Computed values

crystal, space group, system, method, "r_min(As–Se), charge state q = 0 [Å]", magnitude of the As displacement from its lattice site for defect charge 0 [Å]
rhombohedral Bi2Se3, R-3m, As on Bi's site, r2SCAN+rVV10, 2.51, 0.09